r2SCAN predicts that AlMnCr [I4mm] has a volume of 11.7 Å³/atom.
PBEsol+SOC gives Ga2NiFe4 [R-3m] a theoretical VBM–CBM gap of 0.00 eV.
r2SCAN predicts that Al5NbTi6 [P2/m] (pressurized to 16 GPa) has a density of states within about 0.4 eV of the Fermi energy of 0.687 states/eV per atom.
PBEsol gives GeSi8C [R3m] (-4.5% uniaxial deformation along [11-20]) a volume of 17.9 Å³/atom.